formula  system  method  remark  isotropic ¹¹⁵In hyperfine coupling a [MHz]  axial ¹¹⁵In hyperfine coupling b (A∥ = a + 2b) [MHz]
cubic In2O3  substitutional P on the O site, charge +2, spin 1/2, about C1 symmetry, nucleus: In with 4 O at 2.07 to 2.17 Å and 1 P at 2.36 Å, 2.36 Å from the atom with the most spin  PBEsol on HSE06 geometries  this charge is never the stable one; the isotropic part lacks core polarization  -72.9  4.97